Computed values

Compound & Space group & Functional & Remark & Enthalpy of mixing ΔH_mix with respect to pure Fm3̄m lead and Fm3̄m tin [meV per atom] & Transverse elastic wave velocity in the polycrystal [km s⁻¹] & ΘD (elastic) [K] \\
\hline
cubic Pb₃Sn & Pm3̄m & LAK & doubtful & -4.554 & 0.981 & 102.0 \\